DFT results

NaAuHfO3 (C2/m), ISPIN = 1
functional: r²SCAN
crystal density: 8.65 g cm⁻³
cohesive energy: 5.58 eV atom⁻¹

TiGe3N5 (P3m1)
functional: r²SCAN
crystal density: 5.55 g cm⁻³
decomposition energy ΔEd (compound minus competing phases): 74 meV/atom
cohesive energy: 4.97 eV atom⁻¹
density of states at the Fermi energy: 0.09 per eV per atom

post-spinel LiMn2O4
functional: r2SCAN+U
crystal density: 4.48 g cm⁻³
measured: LiMn2O4 (spinel, Fd-3m): density 4.2 g/cm³ (theoretical density)

Be3In2O4 (I-42m)
functional: r²SCAN
crystal density: 4.70 g cm⁻³
decomposition energy ΔEd (compound minus competing phases): 229 meV/atom
cohesive energy: 5.16 eV atom⁻¹
density of states at the Fermi energy: 0.19 per eV per atom

Mn2B5 (P6_3/mmc)
functional: r²SCAN
crystal density: 5.24 g cm⁻³
decomposition energy ΔEd (compound minus competing phases): 95 meV/atom
cohesive energy: 5.55 eV atom⁻¹
density of states at the Fermi energy: 0.19 per eV per atom

NaSiON (Pna2_1)
functional: r²SCAN
crystal density: 2.89 g cm⁻³
cohesive energy: 5.18 eV atom⁻¹

Mn2Co5Sn (Amm2)
functional: r²SCAN
crystal density: 8.65 g cm⁻³
decomposition energy ΔEd (compound minus competing phases): 53 meV/atom
cohesive energy: 4.24 eV atom⁻¹
density of states at the Fermi energy: 0.21 per eV per atom

InRhTiO5 (P-1)
functional: r²SCAN
crystal density: 6.31 g cm⁻³
decomposition energy ΔEd (compound minus competing phases): 25 meV/atom
cohesive energy: 5.42 eV atom⁻¹